Relaxed structures from a DFT study of the etch step (*N)SnF3 + HF(g) + H2O(g) → *NH + H2O(g) + SnF4(g) (HF breaking the last Sn-N back bond, with H2O as the proton's relay; once the site has reacted with 2 HF; Sn in place of the reacting Si atom; the site also has a dative bond to *NH; the site also has a dative bond to *NH2) on β-Si3N4(0001) with 6.0 NH2 and 6.0 NH per nm²

They can include metastable forms, forms that only their symmetry keeps from distorting, and reference structures, such as a clean host or a free molecule. Many lattices were held, and may come from another functional. Learned potentials proposed many of the starting structures, and made any amorphous part.

A slab (4 F, 48 H, 68 N, 1 O, 44 Si and 1 Sn atoms), relaxed in r2SCAN+rVV10 with the first 60 atoms held:
166
Lattice="13.1581 0 0 -6.5791 11.3953 0 0 0 25" pbc="T T F"
H 10.907 0.976 6
H 6.859 1.361 6
H 1.971 1.461 6
H 4.328 4.775 6
H 0.28 5.159 6
H 8.55 5.26 6
H -2.251 8.573 6
H 6.859 8.958 6
H 1.971 9.058 6
H 4.546 1.866 6.36
H -0.657 2.727 6.36
H 9.269 3.005 6.359
H -2.033 5.664 6.36
H 5.922 6.525 6.36
H 2.689 6.803 6.359
H 4.546 9.463 6.36
H -0.657 10.323 6.36
H -3.89 10.602 6.359
N 8.772 0 7.197
Si 10.487 0.212 7.197
Si 7.731 1.379 7.197
Si 1.52 2.207 7.197
N -0.203 2.392 7.197
N 4.609 2.426 7.197
N 8.752 2.779 7.197
N 2.193 3.798 7.197
Si 3.908 4.011 7.197
Si 1.152 5.177 7.197
Si 8.099 6.006 7.197
N -1.97 6.225 7.197
N 6.376 6.191 7.197
N 2.173 6.577 7.197
N -4.386 7.597 7.197
Si -2.672 7.809 7.197
Si 7.731 8.975 7.197
Si 1.52 9.804 7.197
N -0.203 9.989 7.197
N 4.609 10.023 7.197
N -4.406 10.375 7.197
N 4.386 0 8.649
N 10.985 1.02 8.649
N 1.97 1.372 8.649
N 6.783 1.406 8.649
Si 5.059 1.591 8.649
Si -1.152 2.42 8.649
Si 9.251 3.586 8.649
N -2.193 3.799 8.649
N 4.406 4.818 8.649
N 0.203 5.205 8.649
N 8.549 5.171 8.649
Si -1.52 5.389 8.649
Si 5.427 6.218 8.649
Si 2.672 7.384 8.649
N 4.386 7.597 8.649
N -2.173 8.617 8.649
N 1.97 8.969 8.649
N 6.782 9.003 8.649
Si 5.059 9.188 8.649
Si -1.152 10.017 8.649
Si -3.908 11.183 8.649
N 8.786 0.005 10.113
Si 10.5 0.203 10.109
Si 7.746 1.385 10.096
Si 1.497 2.216 10.113
N -0.231 2.403 10.128
N 4.601 2.408 10.089
N 8.756 2.792 10.09
Si 3.919 4.005 10.116
Si 1.155 5.184 10.118
Si 8.072 6.004 10.099
N -1.941 6.23 10.089
N 6.356 6.194 10.091
N 2.172 6.585 10.092
N 8.775 7.584 10.112
Si -2.666 7.801 10.093
Si 7.739 8.96 10.086
Si 1.516 9.81 10.102
N -0.209 9.992 10.085
N 4.633 10.023 10.092
N -4.372 10.346 10.083
N 2.195 3.78 10.158
N 6.814 1.416 11.544
Si 5.105 1.603 11.543
Si -1.257 2.466 11.536
Si 9.2 3.627 11.546
Si 5.398 6.208 11.55
Si 2.667 7.419 11.541
N -2.178 8.615 11.536
N 1.954 8.988 11.549
N 6.797 9.007 11.54
Si 5.071 9.174 11.543
Si -1.143 10.001 11.544
Si -3.832 11.101 11.545
N 4.417 0.015 11.608
H 0.857 0.726 11.642
N 11.013 0.995 11.587
N 1.769 1.208 11.59
N 10.911 3.859 11.582
N 4.404 4.802 11.564
N 0.227 5.198 11.584
N 8.482 5.182 11.559
Si -1.494 5.423 11.557
N 4.381 7.601 11.581
N 4.58 2.458 12.894
N 8.742 2.73 12.924
N -2.009 6.28 12.942
N 6.394 6.271 12.931
N 2.195 6.564 12.932
N -0.167 9.997 12.931
N 4.584 10.02 12.933
N -4.312 10.23 12.917
Si 10.466 0.165 13.046
Si 7.728 1.354 13.022
Si 8.071 6.001 13.032
Si -2.696 7.841 13.006
Si 7.757 8.929 12.967
Si 1.525 9.794 13.045
N -0.467 2.603 13.107
Si 3.93 4.023 13.07
Si 1.19 5.203 13.065
N 8.766 7.571 13.112
N 2.189 11.385 13.119
N 2.235 3.866 13.262
H -0.536 3.576 13.456
H -2.44 5.649 13.62
H -0.524 10.626 13.648
H 4.356 1.835 13.667
H 9.381 2.876 13.697
H 2.858 6.727 13.688
H 5.879 6.686 13.712
H 4.431 9.353 13.701
H -1.116 2.104 13.76
Sn 1.48 2.061 13.835
H -4.136 10.758 13.769
F 0.442 0.366 14.188
N 6.767 1.284 14.439
N 0.151 5.146 14.424
F 2.998 0.984 14.536
N 10.926 0.965 14.51
N 4.526 4.661 14.534
N 8.628 5.205 14.45
N -2.213 8.569 14.514
N 1.839 9.021 14.537
N 6.873 9.051 14.526
H 5.497 4.924 14.613
H -0.557 5.839 14.599
H 1.4 8.111 14.622
H 5.882 8.508 14.647
H -2.47 9.547 14.606
H 6.142 2.028 14.713
H 8.22 4.315 14.697
F 4.693 7.909 14.746
H -1.21 8.526 14.666
H 6.712 10.051 14.698
H 2.795 8.914 14.868
H 11.787 0.667 14.957
H 3.957 5.249 15.123
H 7.146 0.785 15.231
H 10.19 1.085 15.192
H 0.454 4.627 15.24
H 8.674 5.824 15.258
H 7.508 8.686 15.256
F 0.919 2.64 15.631
H -3.435 7.975 15.724
O -4.259 7.747 16.233
H -4.052 7.916 17.157

A slab (3 F, 45 H, 68 N, 44 Si and 1 Sn atoms), relaxed in r2SCAN+rVV10 with the first 60 atoms held:
161
Lattice="13.1581 0 0 -6.5791 11.3953 0 0 0 25" pbc="T T F"
H 10.907 0.976 6
H 6.859 1.361 6
H 1.971 1.461 6
H 4.328 4.775 6
H 0.28 5.159 6
H 8.55 5.26 6
H -2.251 8.573 6
H 6.859 8.958 6
H 1.971 9.058 6
H 4.546 1.866 6.36
H -0.657 2.727 6.36
H 9.269 3.005 6.359
H -2.033 5.664 6.36
H 5.922 6.525 6.36
H 2.689 6.803 6.359
H 4.546 9.463 6.36
H -0.657 10.323 6.36
H -3.89 10.602 6.359
N 8.772 0 7.197
Si 10.487 0.212 7.197
Si 7.731 1.379 7.197
Si 1.52 2.207 7.197
N -0.203 2.392 7.197
N 4.609 2.426 7.197
N 8.752 2.779 7.197
N 2.193 3.798 7.197
Si 3.908 4.011 7.197
Si 1.152 5.177 7.197
Si 8.099 6.006 7.197
N -1.97 6.225 7.197
N 6.376 6.191 7.197
N 2.173 6.577 7.197
N -4.386 7.597 7.197
Si -2.672 7.809 7.197
Si 7.731 8.975 7.197
Si 1.52 9.804 7.197
N -0.203 9.989 7.197
N 4.609 10.023 7.197
N -4.406 10.375 7.197
N 4.386 0 8.649
N 10.985 1.02 8.649
N 1.97 1.372 8.649
N 6.783 1.406 8.649
Si 5.059 1.591 8.649
Si -1.152 2.42 8.649
Si 9.251 3.586 8.649
N -2.193 3.799 8.649
N 4.406 4.818 8.649
N 0.203 5.205 8.649
N 8.549 5.171 8.649
Si -1.52 5.389 8.649
Si 5.427 6.218 8.649
Si 2.672 7.384 8.649
N 4.386 7.597 8.649
N -2.173 8.617 8.649
N 1.97 8.969 8.649
N 6.782 9.003 8.649
Si 5.059 9.188 8.649
Si -1.152 10.017 8.649
Si -3.908 11.183 8.649
N 8.782 0.002 10.117
Si 10.497 0.201 10.107
Si 7.743 1.384 10.096
Si 1.497 2.216 10.111
N -0.23 2.4 10.125
N 4.602 2.409 10.092
N 8.754 2.789 10.087
Si 3.917 4.004 10.108
Si 1.157 5.185 10.114
Si 8.077 6.008 10.096
N -1.944 6.234 10.081
N 6.357 6.193 10.09
N 2.179 6.586 10.095
N 8.775 7.585 10.111
Si -2.667 7.806 10.1
Si 7.74 8.961 10.095
Si 1.512 9.806 10.103
N -0.212 9.99 10.088
N 4.629 10.017 10.099
N -4.373 10.349 10.083
N 2.195 3.78 10.152
N 6.811 1.42 11.546
Si -1.259 2.468 11.529
Si 9.203 3.625 11.539
N 8.493 5.181 11.549
Si -1.5 5.423 11.542
N -2.187 8.617 11.545
N 6.808 8.997 11.549
Si 5.09 9.173 11.55
Si -1.153 9.999 11.548
Si -3.836 11.098 11.549
N 4.414 0.022 11.618
H 0.857 0.722 11.633
N 10.997 1.007 11.579
N 1.766 1.21 11.588
Si 5.103 1.608 11.551
N 10.911 3.857 11.57
N 4.399 4.81 11.551
N 0.219 5.191 11.569
Si 5.411 6.204 11.552
Si 2.672 7.415 11.552
N 4.391 7.596 11.627
N 1.96 8.984 11.552
N 4.589 2.48 12.909
N 8.74 2.732 12.917
N 6.412 6.211 12.935
N -2.008 6.282 12.912
N 2.179 6.557 12.938
N -0.158 9.993 12.922
N 4.597 10.051 12.919
N -4.332 10.245 12.916
Si 10.462 0.183 13.041
Si 7.725 1.36 13.021
Si 3.905 4.039 13.035
Si 8.104 6.003 13.022
Si -2.693 7.842 13.038
Si 7.737 8.941 13.023
Si 1.531 9.8 13.037
N -0.476 2.6 13.104
Si 1.168 5.192 13.051
N 8.765 7.577 13.138
N 2.187 11.393 13.128
N 2.218 3.852 13.241
H -0.55 3.572 13.458
H -2.342 5.654 13.64
H 2.927 6.525 13.632
H 4.31 1.842 13.655
H 9.357 2.909 13.702
H 6.009 6.791 13.666
H -0.546 10.566 13.668
Sn 1.469 2.044 13.824
H -1.123 2.097 13.751
H 4.744 9.516 13.769
H -4.065 10.715 13.777
F 0.442 0.378 14.242
N 6.78 1.303 14.446
N 4.384 4.918 14.444
N 0.126 5.138 14.41
N 8.654 5.182 14.436
N 10.931 0.95 14.516
N -2.18 8.489 14.538
N 1.881 9.049 14.533
N 6.77 8.957 14.459
F 3.02 1.031 14.551
H -0.503 5.896 14.624
H 1.707 8.058 14.626
H -1.192 8.686 14.634
H 6.111 2.012 14.697
H 8.203 4.324 14.72
H 5.366 5.028 14.652
H 6.585 9.906 14.774
H 11.808 0.678 14.95
H -2.715 9.232 14.964
H 2.708 9.318 15.045
H 7.122 0.777 15.236
H 10.206 1.121 15.197
H 0.447 4.619 15.221
H 8.839 5.78 15.23
H 7.219 8.449 15.213
H 3.858 4.657 15.27
F 0.969 2.688 15.625
